MgZn2O3 (space group P3m1), -3% biaxial strain in the (10-10) plane / PET-OMat-S+D3(BJ) (machine-learned potential) / strain-induced change in total energy: 11.57 meV per atom / average in-plane stress (σxx + σyy)/2 (tensile > 0): -4.993 GPa
NaBH8O7 (space group P-1), -2% biaxial strain in the (001) plane / PBE+D3(BJ) / strain-induced change in total energy: 1.575 meV per atom / average in-plane stress (σxx + σyy)/2 (tensile > 0): -1.135 GPa
cubic perovskite cesium magnesium fluoride, +2.4% biaxial strain in the (001) plane / PBE / strain-induced change in total energy: 5.152 meV per atom / average in-plane stress (σxx + σyy)/2 (tensile > 0): 2.135 GPa
LaNbSe4 (space group I41/a), -3% biaxial strain in the (001) plane, other dimensions held / PBE / strain-induced change in total energy: 20.58 meV per atom / average in-plane stress (σxx + σyy)/2 (tensile > 0): -3.906 GPa
NiSi (space group Pmmn), -2.25% uniaxial strain along [100] / PET-OMat-S (machine-learned potential) / strain-induced change in total energy: 1.574 meV per atom / axial stress under uniaxial loading (tensile positive): -1.322 GPa
hexagonal boron nitride, +0.75% uniaxial strain along [1-100] / GFN1-xTB (tight binding) / strain-induced change in total energy: 1.233 meV per atom / axial stress under uniaxial loading (tensile positive): 5.749 GPa
cubic barium zirconate (space group Pm-3m), +4.5% biaxial strain in the (001) plane, other dimensions held / rigid-ion Morse (force field) / strain-induced change in total energy: 71.15 meV per atom / average in-plane stress (σxx + σyy)/2 (tensile > 0): 14.94 GPa
AlCu (space group P-6m2), +2% uniaxial strain along [1-100], other dimensions held / EAM (force field) / strain-induced change in total energy: 3.413 meV per atom / axial stress under uniaxial loading (tensile positive): 4.027 GPa
β-antimony tetroxide (space group C2/c), +3% uniaxial strain along [100] / PET-OMAD-S+D3(BJ) (machine-learned potential) / strain-induced change in total energy: 7.311 meV per atom / axial stress under uniaxial loading (tensile positive): 6.236 GPa
ordered In0.25Ga0.5Al0.25P (space group Pm), +1.5% biaxial strain in the (010) plane / PBEsol / strain-induced change in total energy: 4.951 meV per atom / average in-plane stress (σxx + σyy)/2 (tensile > 0): 2.385 GPa
Ni4AgCuSn2 (space group R-3m), -0.75% biaxial strain in the (10-10) plane / MACE-MPA-0 (machine-learned potential) / strain-induced change in total energy: 0.594 meV per atom / average in-plane stress (σxx + σyy)/2 (tensile > 0): -0.874 GPa
ordered Cd0.75Zn0.25S (space group P-43m), +3% shear strain between [001] and [110] / Stillinger-Weber (force field) / strain-induced change in total energy: 2.859 meV per atom / shear stress: 1.295 GPa